| crystal | symmetry | system | method | remark | result |
|---|---|---|---|---|---|
| trigonal RbScGeBr6 | No. 149 | - | r²SCAN | - | lattice parameter a 7.079 Å; cell length c 7.601 Å |
| tetragonal Y3Rh2Sn (110) | No. 123 | slab thickness = 9.5 Å | HISS | doubtful: it includes the strain energy of another functional's geometry | surface energy σ 1.17 J/m2 |
| orthorhombic InGaAl2N4 | No. 38 | As-on-N substitution (As_N) (next to 2 Al and 2 Ga), 1 in every 32 substituted | GGA-PBEsol | - | calculated largest spacing between adjacent energy levels near the Fermi level 1.407 eV; calculated gap between the highest occupied and lowest unoccupied levels 1.407 eV |
| monoclinic BaSrSH2 | No. 12 | - | GGA-PBEsol | - | E_form -1.17 eV/atom |
| monoclinic CaNi4Ga8 | No. 12 | - | r²SCAN+rVV10 | - | mean density of states in a window of roughly ±0.4 eV centred on E_F 0.340 states/eV per atom |
| orthorhombic Ba2In2O5 | No. 25 | neutral vacancy on the In sublattice (V_In) (4-fold site), calculated in a cell of 36 atoms | r²SCAN | doubtful: the moment doesn't fit the electron count, so bands are partly filled on this k-mesh | total spin moment m_s of the cell 2.333 μ_B; maximum local spin moment 0.714 μ_B |
| tetragonal TiFePt2 | No. 139 | - | PET-OMat-S (machine-learned potential) | without LO-TO splitting | top zone-centre optical mode 236 cm-1 |
| orthorhombic BaCaZnAs2 (110) | No. 36 | slab thickness = 8.4 Å | HSE | - | E_vac − E_CBM 1.70 eV |
| monoclinic NaLiZnSe2 | No. 12 | - | AM05 | doubtful: it includes the strain energy of another functional's geometry | E_form -0.95 eV/atom |
| monoclinic CaPtAl4 | No. 11 | Zn-on-Al substitution (Zn_Al) (4-fold site), 1 in every 16 substituted | WC | doubtful: it includes the strain energy of another functional's geometry | energy of substitution 0.53 eV |
| rhombohedral ordered RuSi0.75Ge0.25 | No. 146 | - | N12 | - | calculated electronic band gap 0.18 eV |
| Hf2Ni2Zn3 | C2/m | (001) surface, 11.6 Å film | HISS+SOC | - | work function φ 4.09 eV |